DFT results

r2SCAN+rVV10 gives the reaction N-H* + SiMe3(NMe2) → N-SiMe3* + HNMe2 (SiMe3(NMe2) = (dimethylamino)trimethylsilane) on α-cristobalite SiO2(101) with 4.9 NH2 per nm² (1.63 nm² cell) (remark: the slab has a lower form; the surface is metastable, as it has a lower form) a H-N distance at the transition state (a bond that the reaction forms) of 1.10 Å, a Si-N distance at the transition state (a bond that the reaction forms) of 2.43 Å, a N-H distance at the transition state (a bond that the reaction breaks) of 1.58 Å, a Si-N distance at the transition state (a bond that the reaction breaks) of 1.89 Å, a lower bound on the transition state's imaginary frequency of 177 cm-1 and a zero-point correction to the transition-state energy (relative to the separated reactants) of 0.05 eV.